Calculated properties

SevenNet-l3i5 (machine-learned potential) run on Cd2OS (space group Cm, #8) finished: formation energy from the elements = -0.79 eV/atom
PBEsol run on Sc3GeS2 (space group P-3m1, #164) finished: average DOS within approximately ±0.2 eV of the Fermi level = 0.457 states/eV per atom, GH = 53.70 GPa, E_Hill = 135.5 GPa, elastic stiffness c11 = 155.3 GPa, elastic stiffness c12 = 54.14 GPa, elastic stiffness c13 = 71.22 GPa
r2SCAN+SOC run on AgPdRhZr (space group Pmmm, #47) finished: average DOS within approximately ±0.2 eV of the Fermi level = 0.200 states/eV per atom, avg. Fermi velocity vF = 4.163 10⁵ m/s
PBEsol run on GaCd2AgSe4 (space group I-42m, #121) finished: formation energy from the elements = -0.49 eV/atom